DFT results

According to LAK on r2SCAN geometries, an O atom (bonded to 1 In, 1 Ga and 1 Zn; 3.84 Å from the defect) at interstitial H (charge +1; as a hydroxyl; nearest metals Zn at 2.3 Å, Zn at 2.3 Å, Zn at 2.6 Å, Zn at 2.6 Å and In at 2.8 Å) in InGaZnO₄ in the amorphous phase (remark: such values missed their lab check; a learned potential made the glass; the sign means little, as η is near 1) has an oxygen-17 quadrupolar coupling C_Q of 4.09 MHz.